DFT results

| Compound | Space group | System | Functional | Remark | Result |
|---|---|---|---|---|---|
| c-boron nitride | - | tantalum at an interstitial site | HSE06 hybrid DFT | a lower state may be missing; not converged with the cell's size; spin-orbit coupling matters here, and is left out; less sure for a partly filled d or f shell; the host's gap may be too narrow; the guest may have taken a host atom's site; this method missed its lab check | (1+/0) thermodynamic transition level above the valence band edge 3.57 eV; donor ionization energy (1+/0) 2.22 eV; acceptor ionization energy (0/1−) 5.40 eV; (0/1−) thermodynamic transition level below the conduction band edge 0.39 eV |
| amorphous In-Ga-Zn oxide (In:Ga:Zn = 4:1:1) | - | Ga atom (bonded to 4 O; 3.65 Å from the defect) at interstitial H (charge -1; as H on metal; nearest metals Zn at 1.8 Å, In at 1.8 Å, Zn at 3.2 Å, Ga at 3.4 Å and Ga at 3.7 Å) | HSE06 on r²SCAN geometries | such values missed their lab check; a learned potential made the glass; usually not the lowest form at this charge; includes a lasting rearrangement of the glass | C_Q (e²qQ/h) of ⁷¹Ga 16.8 MHz |
| wurtzite gallium nitride | P6_3mc, No. 186 | zinc dopant on a gallium site complexed with a beryllium dopant on a gallium site, charge -1, spin 1/2, about C1 symmetry, nucleus: N with 1 Be at 1.81 Å, 2 Ga at 1.95 to 1.96 Å and 1 Zn at 2.30 Å, with the most spin | r²SCAN on HSE06 geometries | in a test radical the isotropic part was over 25% off the all-electron value | a_iso(¹⁴N) 38.8 MHz; axial part b of the ¹⁴N hyperfine interaction (A∥ = a_iso + 2b) 28.3 MHz |
| Aurivillius-phase strontium bismuth tantalate | Cmc2_1, No. 36 | carbon dopant on a strontium site | DD-RSH-CAM | a further charge may be stable | max. stable charge state q 2 e; lowest stable charge state 0.00 e |
| adsorbate-free rutile-type SnO2(110) | - | ordered monolayer of the carboxylic acid C12H25NO2 (R-COOH → RCOO* + H*, R = 11-aminoundecyl, H* on a surface anion), surface density 2.33 molecules per nm², 1 in each cell | BEEF-vdW on rev-vdW-DF2 geometries | not checked against measurements; sensitive to the slab's thickness | reaction energy per molecule relative to the uncoated surface and gas-phase molecules (negative = favorable) -2.98 eV |
| atomic N adsorbed on InP(100)-(2×2), ending in P dimers with one H each | - | coverage 0.72 per nm², reacted: NH (with H from the surface, on In and P) | rev-vdW-DF2//r²SCAN+rVV10 | not checked against measurements; other products may be lower | reactive chemisorption energy, gas-phase reference (negative = exothermic) -4.46 eV |
| N absorbed interstitially below the ferromagnetic Ni(111) surface | - | 2.1 N/nm², most stable site at depth ≤ 2.15 Å | BEEF-vdW on rescaled rev-vdW-DF2 geometries | the same calculation in rev-vdW-DF2 missed its lab check on pure metals | formation energy of absorbed N from gas-phase NH3 with 3/2 H2(g) as by-product (negative means exothermic) 1.51 eV; E − E(N on surface) 0.67 eV |
| manganese on Co sites in the B20 CoSi(001) / Ti-terminated TiN(111) coincidence interface | - | area per solute 1.15 nm², supercell with 6:15 surface cells, rotation angle 0°, in-plane strains in TiN of 1.5% and -2.4% | r2SCAN meta-GGA | not checked against measurements; an idealized interface, with no sites tried inside the TiN; r2SCAN probably overstates its magnetism; the host has moments that may be an artifact; the interface was relaxed in a higher electronic state | minimum segregation energy over all sites, relative to a substitutional site in bulk CoSi (negative if bound) -0.77 eV |
| attack of NH3(aq) that breaks the Si–N bond of Si(NH2)3-NH2 (a cluster representing silicon nitride) | - | 1 M etchant, 3 more waters treated explicitly, associative channel | LC-ωPBE-D3(BJ)/SMD//B3LYP-D4 | this method missed its lab check | ΔG(separated reactants → reactant complex) at 25 °C 17.3 kJ mol⁻¹; G(TS1) − G(separated reactants) for Si–N formation at 25 °C 59.1 kJ mol⁻¹; Gibbs free energy of the first intermediate (adduct) relative to the separated reactants at 25 °C 55.4 kJ mol⁻¹; ΔG of TS2 vs. separated reactants (H transfer, 25 °C) 59.1 kJ mol⁻¹; G(INT2, adduct) − G(separated reactants) at 25 °C 54.9 kJ mol⁻¹; relative Gibbs energy of the third transition state (hydrogen transfer, 25 °C, separated reactants = 0) 63.3 kJ mol⁻¹ |
| C_O + F near the interface of amorphous SiO2 on amorphous InGaZnO4 | - | d_int = 1.7 Å (in a-InGaZnO4, from interface #1) | r2SCAN meta-GGA | one site in one model; includes a wider rearrangement of the stack; an unsure charge correction; its depth differs with its charge; not checked against measurements | DFT reaction energy of passivation against F2 molecules, E_F at mid-gap in amorphous InGaZnO4 (negative values exothermic) -2.17 eV; reaction energy for passivating the defect with HF and liberating 1/2 H2, Fermi level at the middle of the amorphous InGaZnO4 band gap (exothermic negative) 0.65 eV |
| SiCl3OCH(CH3)2* fragmentation step giving CH3CH(CH3)O* + SiCl3* on a Ti5Si3(0001) slab with an Si/Ti mixed termination | - | - | r²SCAN+rVV10//rev-vdW-DF2 | the same calculation in rev-vdW-DF2 missed its lab check; run without spin, with rev-vdW-DF2's change with spin added; the program warned about an electronic state; only an estimate, as no saddle converged | transition-state energy relative to the adsorbed reactant 1.08 eV; TS energy vs. gas-phase reactant -1.46 eV |
| diamond cubic silicon | - | ruthenium at an interstitial site, charge state 0, 2 unpaired spins, defect concentration 1e20 cm⁻³ | PBEsol (partly with r²SCAN force constants) + T-matrix and Boltzmann transport | the same calculation in r2SCAN missed its lab check; leaves out scattering by the defect's spin or reorientation; from a small supercell, whose images affect the defect strongly | relative decrease in lattice thermal conductivity κ_L at room temperature 57 %; Δ(1/κ) at room temperature 10 m K/kW |
| molybdenum on the aluminum site near the a-Al2O3/1L-MoS2 interface | - | d = 2.0 Å from interface 1 into a-Al2O3, local coordination 4 × O | HSE06+D3(BJ) | one site in one model | total spin magnetization in charge state +1 2 Bohr magnetons; length of the shortest bond formed by the Mo atom, with O, charge state +1 1.853 angstrom; IAO charge of the Mo atom, charge state +1 1.62 e; maximum Hirshfeld spin moment on a single atom (Mo), charge state +1 1.60 Bohr magnetons |
| monoclinic HfO2 | P21/c | Ba on Hf's site next to Nb on Hf's site, charge 0, spin 1/2, about C1 symmetry | DD-PBE0 on HSE06 geometries | this charge is never the stable one | N↑ − N↓ summed over all Ba atoms 0.02 electrons; N↑ − N↓ summed over all Hf atoms -0.03 electrons; N↑ − N↓ summed over all Nb atoms 0.00 electrons; N↑ − N↓ summed over all O atoms 1.00 electrons |
| substrate-free Hf0.5Zr0.5O2 film 8 cation layers thick, cut parallel to the (110) plane of the monoclinic P21/c crystal | - | hafnium and zirconium in alternating planes, 1 × (replacement of 3 O with 2 N) on each side per 38 Å² surface cell | HSE06 on r²SCAN+rVV10 geometries | not checked against measurements; the k-mesh can miss a band edge | electron affinity from the bulk band edge for the surface with the higher vacuum level 1.35 eV; electron affinity from the bulk CBM at the surface with the lower vacuum level 1.02 eV |
| amorphous InGaO_x (In/Ga = 3/1) | - | O atom (bonded to 3 In and 1 Ga; 2.98 Å from the defect) at an O vacancy (charge 0; the missing O was bonded to 2 In and 2 Ga; nearest metals Ga at 1.5 Å, Ga at 1.7 Å, In at 2.5 Å, In at 2.7 Å and In at 3.6 Å) | HSE06 on r²SCAN geometries | such values missed their lab check; a learned potential made the glass | ¹⁷O quadrupolar coupling constant C_Q 2.08 MHz |
| second transition state in the aqueous cleavage of the Si-O bond of Si(OH)3-OB(OH)3⁻ (a cluster model of borosilicate glass) by HF2⁻ with NH4⁺ | - | 3 further explicit waters, etchant at 1 mol/L, its parts already together, associative path; at this point: H transfer | ωB97M-V/SMD//B3LYP-D4 | - | WBI of the Si–O bond to the leaving group 0.52; net atomic charge of the silicon centre from intrinsic atomic orbitals 1.90 e; intrinsic atomic orbital (IAO) charge of the departing oxygen -0.83 e |
| F- and NH-terminated amorphous Si3N4 (4.3 and 4.3 per nm², respectively) | - | Hf atom (bonded to 4 Cl, and to N of the surface) of intact adsorbed HfCl4, adsorbate coverage of 0.86 per nm² | PBEsol ΔSCF on r²SCAN+rVV10 geometries | not checked against measurements; one small patch, and a learned potential made the glass; the surface is metastable, as it has a lower form; less sure for a transition metal in a compound | hafnium 4f7/2 core-electron binding energy shift (ΔCEBE) from Hf bonded to 4 Cl in gaseous HfCl4 -2.00 eV |
| the reaction Cu(hfac)(vtms)(g) + 2 Al(CH3)3(g) → CuAl(s) + Al(hfac)(CH3)2(g) + vtms(g) + 1/2 CH3CCH(g) + 5/2 CH4(g) | - | hfac: hexafluoroacetylacetonate, vtms: vinyltrimethylsilane, SiC5H12 | ωB97M-V with measured sublimation enthalpies and rev-vdW-DF2's formation energy of the solid | this method missed its lab check | ΔH_298K for the reaction -2.54 eV |
| InGaZnO4 in a low-density amorphous state at 4.75 g/cm³ | - | O atom (neighbours Ga at 1.84 Å (which has 4 O), In at 2.12 Å (5 O), In at 2.12 Å (5 O)), quenched sample no. 5, free of defects, convolved with a 1 eV broadening function, energies calibrated on the observed peak of ZnO | r²SCAN with a full core hole | such values missed their lab check; a learned potential made the glass | O K-edge absorption onset at a cross section of 0.25 Mb 532.07 eV; center of mass of the O K-edge XAS spectrum between 528 and 548 eV 538.20 eV; position of the 1st of 2 absorption peaks at the O K edge 533.1 eV; O K-edge XAS peak position (peak 2 of 2) 536.1 eV |
| wurtzite zinc oxide | P6_3mc, No. 186 | sodium dopant on a zinc site complexed with a sodium dopant on a zinc site, charge -1, spin 1/2, about Cs symmetry, nucleus: Zn with 4 O at 1.92 to 1.99 Å, 3.08 Å from the atom with the most spin | PBEsol on HSE06 geometries | another electronic state than HSE06's | quadrupole coupling constant of ⁶⁷Zn -7.26 MHz; spin density integrated over the atom's Voronoi cell 0.004 electrons |
| subsurface interstitial O under the Ru/Si-terminated CsCl-type RuSi(110) surface | - | the most weakly bound atom of an adsorbed layer of 9.6 O atoms/nm² (7 per cell), with the others left on the surface, most stable site up to 2.15 Å deep | rev-vdW-DF2 | this method missed its lab check on pure metals; the layer reconstructs the surface, and other reconstructions may be lower; a whole plane shifted sideways, so it may depend on the slab's size; metastable, as a structure with another adatom moved lies lower; reference state: metastable, as a structure with another adatom moved lies lower | E − E(O on surface) 0.88 eV |
| amorphous In-Ga-Zn-O (In:Ga:Zn = 1:1:4) | - | hydroxyl's O at interstitial H (charge +1) | LAK with a full core hole on r²SCAN geometries | such values missed their lab check; a learned potential made the glass; most sites include a lasting rearrangement of the glass | onset energy E_onset of the O K absorption edge at 0.25 Mb (average of 23 site values, 1 eV broadening, calibrated against the measured ZnO peak) 533.64 eV; lowest O K-edge XAS onset energy among 23 sites (at a cross section of 0.25 Mb, broadened by 1 eV, aligned to the experimental ZnO peak) 532.48 eV; upper end of the range of oxygen K-edge onsets across 23 sites (defined at 0.25 Mb, 1 eV spectral broadening, energy axis calibrated with the measured ZnO peak) 534.27 eV; site-to-site variation in the oxygen K-edge onset (1σ, 23 sites) 0.42 eV; average O K-edge NEXAFS onset energy (4 sites each bonded to 1 Ga and 2 Zn, 0.25 Mb cross-section criterion, 1 eV broadening, aligned using the experimental ZnO peak) 533.98 eV; average O K-edge NEXAFS onset energy (6 sites each bonded to 1 In and 2 Zn, 0.25 Mb cross-section criterion, 1 eV broadening, aligned using the experimental ZnO peak) 533.61 eV |
| near-interfacial V_O center in the Al2O3 (amorphous)/β-Ga2O3(-201) stack | - | depth 3.3 Å in β-Ga2O3 (from interface 1) | r2SCAN meta-GGA | one site in one model; the same calculation in HSE06 missed its lab check | (+2/0) charge-state transition level above the valence-band edge of β-Ga2O3 2.13 eV |